borophosphosilicate glass with a 3:2:14 molar ratio of boron to phosphorus to silicon (model composition Si₂₈B₆P₄O₇₅), reaction B-O + HBr → B-Br + H-O of one molecule with one B-O bond, single B–O bond (1.38 Å) selected for a low-lying transition state, with the B under attack coordinated by 3 O and the leaving O coordinated by 1 B + 1 Si, angle to the bond 127°, reactant complex (molecule adjacent, unreacted) by r2SCAN+rVV10 (remark: the glass is a bond-switching model) -> net atomic charge on the attacked B (Bader) 2.41 e, leaving O Bader charge -1.63 e, Bader charge of the bromine from the molecule -0.32 e, net Bader charge on the transferring H 0.30 e
a-SiBCN containing 8 at.% H (Si₂₈B₂₄N₅₄C₈H₁₀ cell), reaction B-C + HBr → B-Br + H-C of one molecule with one B-C bond, at one 1.57 Å bond picked as typical, with the attacked B bonded to 2 N and 1 C, and the leaving C to 2 B and 2 Si at angles of 108°, 113° and 114° to the bond, with the molecule beside it, before it reacts by r2SCAN+rVV10 (remark: the glass is a bond-switching model) -> net atomic charge on the attacked B (Bader) 2.07 e, leaving C Bader charge -2.71 e, Bader charge of the bromine from the molecule -0.12 e, net Bader charge on the transferring H 0.15 e